When MgCa7 (space group Fm-3m, cubic) is calculated with r2SCAN, the 3d-projected local density of states at the Fermi level per eV per calcium atom is 0.91.
We ran r2SCAN+rVV10 on NbZr2S6 (space group C2/m, monoclinic) and found that its Vzz at the Zr nucleus is -2.45 ×10²¹ V/m², its asymmetry parameter of the electric field gradient at Zr is 0.64, its size of the Zr NMR quadrupolar coupling CQ is 10.4 MHz, its position of the highest-frequency peak in the zirconium NQR spectrum is 2.93 MHz, its Vzz at the Nb nucleus is -5.75 ×10²¹ V/m² and its asymmetry parameter of the electric field gradient at Nb is 0.90.
We ran r2SCAN on BaMg3Ag (space group P21/m) and found that its Vzz at the Ba nucleus is -4.12 ×10²¹ V/m², its asymmetry parameter of the electric field gradient at Ba is 0.63, its size of the Ba NMR quadrupolar coupling CQ is 23.5 MHz, its position of the highest-frequency peak in the barium NQR spectrum is 12.5 MHz, its Vzz at the Ag nucleus is 8.57 ×10²¹ V/m² and its asymmetry parameter of the electric field gradient at Ag is 0.67.
When Bi2InTe4 (space group R-3m) is calculated with r2SCAN+rVV10, the formation enthalpy is -0.28 eV per atom.
We ran r2SCAN on Pd9ScY2 (space group P4/mmm, tetragonal) and found that its ε2 at 0.5 eV excluding the intraband (Drude) term is 3.7, its ε2 at 0.75 eV excluding the intraband (Drude) term is 2.0, its ε2 at 1 eV excluding the intraband (Drude) term is 13, its ε2 at 1.25 eV excluding the intraband (Drude) term is 8.0, its ε2 at 1.5 eV excluding the intraband (Drude) term is 7.5 and its ε2 at 2 eV excluding the intraband (Drude) term is 17.
We ran r2SCAN+rVV10 on AuCuBa2As2 (space group P-6m2, hexagonal) and found that its stiffness coefficient c11 is 119 GPa, its stiffness coefficient c12 is 42.7 GPa, its stiffness coefficient c13 is 36.0 GPa, its stiffness coefficient c33 is 83.3 GPa and its stiffness coefficient c44 is 33.9 GPa.
When Dy2O3 (space group P-3m1, trigonal) is calculated with r2SCAN, the stiffness coefficient c11 is 273 GPa, the stiffness coefficient c12 is 156 GPa, the stiffness coefficient c13 is 106 GPa, the stiffness coefficient c33 is 188 GPa, the stiffness coefficient c44 is 90.3 GPa and the stiffness coefficient c14 is 52.7 GPa.
When NaLi2AlF6 (space group R3) is calculated with r2SCAN+SOC, the r2SCAN band gap with spin-orbit coupling is 8.80 eV.